Simulation summary

Formula & Symmetry & Method & Result \\
\hline
monoclinic Li₂CrOF₅ & Cm, #8 & PET-OMat-S (machine-learned potential) & G_VRH 22.74 GPa; Young's modulus (Voigt–Reuss–Hill average) 57.52 GPa; Poisson's ratio νH in the Hill approximation 0.265; polycrystalline P-wave velocity 5.079 km/s; polycrystalline shear wave velocity 2.873 km/s; θD^el 417.3 K \\
tetragonal CsRbAg₂S₂ & P4mm, #99 & PET-MAD-S 1.6 (machine-learned potential) & G_VRH 12.42 GPa; Young's modulus (Voigt–Reuss–Hill average) 31.82 GPa; elastic tensor component C11 46.60 GPa; elastic tensor component C12 13.75 GPa; elastic tensor component C13 17.27 GPa; elastic tensor component C33 30.78 GPa \\
hexagonal Ru₄RhPt & P6̄m2, #187 & PET-MAD-S 1.6 (machine-learned potential) & G_VRH 125.7 GPa; Young's modulus (Voigt–Reuss–Hill average) 327.0 GPa; elastic tensor component C11 463.3 GPa; elastic tensor component C12 195.6 GPa; elastic tensor component C13 164.6 GPa; elastic tensor component C33 492.2 GPa \\
V3Cr & P4/mmm & SevenNet-l3i5 (machine-learned potential) & G_VRH 51.28 GPa; Young's modulus (Voigt–Reuss–Hill average) 142.0 GPa; elastic tensor component C11 303.3 GPa; elastic tensor component C12 166.4 GPa; elastic tensor component C13 156.0 GPa; elastic tensor component C33 281.0 GPa \\